Computed values

Q: What does r²SCAN give for cubic InPt4La [No. 216]?
A: The lattice parameter a is 7.698 angstrom.

Task: estimate the r²SCAN result for Be-Ti co-doped wurtzite AlN with 8.33% Be and 8.33% Ti on the cation sites (unstressed, disorder represented by a single Al40Be4Ti4N48 quasirandom cell) (remark: not checked against measurements).
Answer: lattice parameter a 3.111 angstrom and unit-cell edge c 4.937 angstrom

Q: What does GGA-PBEsol give for B3-type Al0.83Sc0.17N with Lu at 4.17% cation-site occupancy (unstressed, disorder represented by a single Al38Sc8Lu2N48 quasirandom cell) (remark: not checked against measurements)?
A: The lattice parameter a is 4.484 angstrom.

Task: estimate the GGA-PBEsol result for rock salt Al0.67Sc0.33N with La on 16.7% of the cation sites (stress-free, one quasi-random Al24Sc16La8N48 cell) (remark: not checked against measurements).
Answer: lattice parameter a 4.488 angstrom

Task: estimate the GGA-PBEsol result for layered hexagonal (held flat) AlN with Zn on 25% of the cation sites and V on 12.5% of the cation sites (stress-free, one quasi-random Al30Zn12V6N48 cell) (remark: not checked against measurements).
Answer: lattice parameter a 3.316 angstrom and unit-cell edge c 4.312 angstrom

Q: What does LDA give for rutile TiO2 ((100) film strained 25% of the way to the lattice of IrO2, space group P42/mnm, the ideal rutile cell's axes) (remark: not checked against measurements)?
A: The lattice parameter a is 4.522 angstrom, the lattice parameter b is 4.524 angstrom, the cell parameter along the c axis is 2.974 angstrom and the cell volume divided by the number of formula units is 30.42 Å^3.

Q: What does LDA give for wurtzite AlN with Gd on 16.7% of the cation sites (stress-free, one quasi-random Al40Gd8N48 cell) (remark: not checked against measurements)?
A: The lattice parameter a is 3.208 angstrom and the unit-cell edge c is 5.061 angstrom.

Task: estimate the LDA result for GaN (wurtzite), In content 8.33% of cation sites ((0001) layer biaxially strained by 0%, one Ga44In4N48 quasirandom cell, no configurational averaging) (remark: not checked against measurements).
Answer: lattice parameter a 3.182 angstrom and unit-cell edge c 5.183 angstrom

Task: estimate the r2SCAN+rVV10 result for Pca2₁ Hf0.5Zr0.5O2 with 3.12% Ca on cation sites, compensated by vacancies on 1.56% of O sites ((001) layer biaxially strained by +1%, one Zr16Hf15CaO63 quasirandom cell, no configurational averaging) (remark: not checked against measurements).
Answer: lattice parameter a 5.306 angstrom, lattice constant b 5.095 angstrom and unit-cell edge c 5.053 angstrom

Task: estimate the r²SCAN result for Si-doped layered hexagonal GaN with charge-compensating cation vacancies (Si on 12.5%, vacancies on 4.17% of cation sites), layers held flat (unstressed, disorder represented by a single Ga40Si6N48 quasirandom cell) (remark: not checked against measurements).
Answer: lattice parameter a 3.254 angstrom and unit-cell edge c 4.762 angstrom

Task: estimate the r²SCAN result for tetragonal Bi2AuLa [No. 129] (remark: without dispersion, so weakly bound layers or chains may lie too far apart).
Answer: lattice parameter a 4.697 angstrom and unit-cell edge length c 10.223 angstrom

Task: estimate the GGA-PBEsol result for polar orthorhombic (Pca21) HfO2 with Si on 6.25% of the cation sites ((001) film at -2% biaxial strain, one quasi-random Hf30Si2O64 cell) (remark: not checked against measurements).
Answer: lattice parameter a 5.159 angstrom, lattice constant b 4.888 angstrom and unit-cell edge c 5.084 angstrom

Task: estimate the r2SCAN+rVV10 result for layered hexagonal (held flat) Ga0.75Sc0.25N with compensating vacancies on 4.17% of the cation sites and compensating vacancies on 4.17% of the N sites (stress-free, one quasi-random Ga34Sc12N46 cell).
Answer: lattice parameter a 3.405 angstrom and unit-cell edge c 4.548 angstrom

Q: What does GGA-PBEsol give for Zn/Si co-doped zinc-blende GaN (16.7% Zn and 16.7% Si, as fractions of cation sites) (unstressed, disorder represented by a single Ga32Zn8Si8N48 quasirandom cell) (remark: not checked against measurements)?
A: The lattice parameter a is 4.452 angstrom.

Q: What does r²SCAN give for Y-substituted GaN in the layered hexagonal phase, kept flat, with Y at 33.3% cation-site occupancy (epitaxially strained to the (0001) plane of the wurtzite phase at -3% biaxial strain, single Ga32Y16N48 SQS) (remark: not checked against measurements)?
A: The lattice parameter a is 3.303 angstrom and the unit-cell edge c is 5.955 angstrom.

Task: estimate the r²SCAN result for ZrO2 (polar orthorhombic, No. 29) doped with Nb on 3.12% of cation sites and N on 1.56% of anion sites (unstressed, disorder represented by a single Zr31NbO63N quasirandom cell) (remark: not checked against measurements).
Answer: lattice parameter a 5.286 angstrom, lattice constant b 5.066 angstrom and unit-cell edge c 5.096 angstrom

Experimentally, Pd3Ta (I4/mmm) has a = 3.88, c = 7.978 Å (D022).
Task: estimate the GGA-PBEsol result for D022 Pd3Ta.
Answer: lattice parameter a 3.8757 angstrom and unit-cell edge length c 7.9563 angstrom

Q: What does r2SCAN+rVV10 give for polar orthorhombic (Pca21) Hf0.5Zr0.5O2 with Ti on 6.25% of the cation sites ((001) film at -1% biaxial strain, one quasi-random Hf15Zr15Ti2O64 cell) (remark: not checked against measurements)?
A: The lattice parameter a is 5.190 angstrom, the lattice constant b is 4.968 angstrom and the unit-cell edge c is 5.080 angstrom.

Q: What does LDA give for Ba-alloyed SrTiO3 perovskite with 4 Ba on the Sr sublattice per 8 formula units (one quasi-random cell, (111) film at +2% biaxial strain, space group Cc, pseudocubic axes a ≤ b ≤ c) (remark: not checked against measurements; for one orientation of the dopants)?
A: The lattice parameter a is 3.940 angstrom, the lattice parameter b is 3.940 angstrom, the cell parameter along the c axis is 3.944 angstrom, the cell volume divided by the number of formula units is 61.19 Å^3, the average bond angle at anions shared by neighboring octahedra is 172.9 deg and the maximum deviation from 90° of the angles between lattice vectors is 1.1 deg.

Q: What does r2SCAN+rVV10 give for rutile TiO2 with 1 Ti replaced by Si in a supercell of 8 formula units ((110) epilayer with 0% strain along both in-plane directions, space group C2/m, axes as in undistorted rutile, ordered a ≤ b) (remark: not checked against measurements; for one orientation of the dopants)?
A: The lattice parameter a is 4.539 angstrom, the lattice parameter b is 4.539 angstrom, the cell parameter along the c axis is 2.921 angstrom, the cell volume divided by the number of formula units is 30.09 Å^3 and the maximum deviation from 90° of the angles between lattice vectors is 0.2 deg.

Task: estimate the GGA-PBEsol result for perovskite CaTiO3 with 2 Nb for Ti and 1 Ca vacancy in 8 formula units (lowest arrangement found, stress-free, space group P1, pseudocubic axes a ≤ b ≤ c) (remark: not checked against measurements).
Answer: lattice parameter a 3.816 angstrom, lattice parameter b 3.824 angstrom, cell parameter along the c axis 3.834 angstrom, cell volume divided by the number of formula units 55.93 Å^3, average bond angle at anions shared by neighboring octahedra 153.8 deg and maximum deviation from 90° of the angles between lattice vectors 1.2 deg

Task: estimate the r2SCAN+rVV10 result for the (21-30)-plane 180° domain wall of wz-Al0.667Sc0.333N (IDB*-type boundary kinked every 2½ cells, advancing by displacement of its kinks, a single 216-site random arrangement).
Answer: cell length a (monodomain) 3.258 angstrom and c-axis lattice constant of the single-domain state 5.015 angstrom

Task: estimate the GGA-PBEsol result for ZrO2 (polar orthorhombic, No. 29) doped with Nb on 12.5% of cation sites and N on 6.25% of anion sites (unstressed, disorder represented by a single Zr28Nb4O60N4 quasirandom cell) (remark: not checked against measurements).
Answer: lattice parameter a 5.244 angstrom, lattice constant b 5.027 angstrom and unit-cell edge c 5.060 angstrom

Task: estimate the r2SCAN+rVV10 result for polar Pca2₁ ZrO2 with anion-site N at 3.12% and charge-compensating O vacancies at 1.56% of the O sites (epitaxial (111) film, in-plane biaxial strain of 0%, Zr32O61N2 supercell) (remark: not checked against measurements).
Answer: lattice parameter a 5.266 angstrom, lattice constant b 5.072 angstrom and unit-cell edge c 5.097 angstrom